With transition-state theory on r2SCAN+rVV10, we obtain for the reaction [C4H9S]* + MoCl5 → Cl* + [C4H9S]MoCl4 at a full inhibitor layer of butanethiol (bound by BuSH → C4H9S* + ½ H2; 7.0 per nm²) on bare Rh(111) slab (supercell area 0.99 nm², p_gas = 10 Pa) (remark: not checked against measurements; a surface atom is drawn up, over an unknown barrier; an inhibitor lifts off the surface, over an unknown barrier; from a constrained structure, not a true saddle; r2SCAN+rVV10's magnetism here may be an artefact; the adsorbed precursor is ionized, so this holds only at about one per cell; with estimated vibrations) an Arrhenius Ea of the reaction from the adsorbed state at 400 °C of 3.96 eV, a log10 of the forward prefactor in s⁻¹ at 400 °C, with the adsorbed state as the initial state of 11.6 and a decadic logarithm of the rate coefficient in s⁻¹ for reaction out of the adsorbed state at 400 °C of -18.0.

With transition-state theory on optB88-vdW//r2SCAN+rVV10, we obtain for the reaction O-H* + HfCp(NMe2)3 → O-Hf(C5H5)(NMe2)2* + HNMe2 (HfCp(NMe2)3 = (cyclopentadienyl)tris(dimethylamido)hafnium) at a full inhibitor layer of trimethoxy(phenyl)silane (bound by SiPh(OMe)3 + H* → SiC8H11O2* + CH4O; 2.5 per nm²), less one molecule per cell, on a-HfO2 slab with 6.7 surface OH per nm² (supercell area 1.19 nm², p_gas = 10 Pa) (remark: not checked against measurements; a surface atom is drawn up, over an unknown barrier; an unconfirmed saddle; one patch of a glass that a learned potential made; the reference layer relaxed to a lower form; the top may be a constrained point on the way into the layer; with estimated vibrations) an Arrhenius Ea of the reaction from the adsorbed state at 250 °C of 1.31 eV, a decadic logarithm of the rate coefficient in s⁻¹ for reaction out of the adsorbed state at 250 °C of -1.9, a base-10 logarithm of the reverse rate coefficient in s⁻¹ at 250 °C of 8.2 and a log10 of the reaction probability at 250 °C of -8.7.

Calculations on the reaction Mo(CO)6 → Mo(CO)5* + CO* at a full inhibitor layer of 1,3-dimethylimidazol-2-ylidene (bound by IMe → C5H7N2* + ½ H2; 3.4 per nm²) on clean TiN (100) facet (supercell area 1.78 nm², p_gas = 10 Pa) with transition-state theory on r2SCAN+rVV10 (remark: not checked against measurements; an unconfirmed saddle; its electronic state is in doubt; the adsorbed precursor is ionized, so this holds only at about one per cell; with estimated vibrations) yield an Arrhenius Ea of the reaction from the adsorbed state at 250 °C of 0.43 eV, a log10 of the forward prefactor in s⁻¹ at 250 °C, with the adsorbed state as the initial state of 10.6, a decadic logarithm of the rate coefficient in s⁻¹ for reaction out of the adsorbed state at 250 °C of 6.5 and a log₁₀ of the forward reaction rate per surface site (s⁻¹) at 250 °C, back reaction ignored of 1.3.

With transition-state theory on rev-vdW-DF2//r2SCAN+rVV10, we obtain for the reaction MoOCl3* + H2 → MoHOCl2* + HCl on amorphous TiO2 with 4.1 OH per nm², carrying the product of O-H* + MoOCl4 → O-MoOCl3* + HCl (1.46 nm² cell, gas at 10 Pa) (remark: not checked against measurements; an unconfirmed saddle; one patch of a glass that a learned potential made; with estimated vibrations) an Arrhenius Ea of the reaction from the adsorbed state at 250 °C of 0.72 eV, a decadic logarithm of the rate coefficient in s⁻¹ for reaction out of the adsorbed state at 250 °C of 4.5, a base-10 logarithm of the reverse rate coefficient in s⁻¹ at 250 °C of 12.5 and a log10 of the reaction probability at 250 °C of -9.0.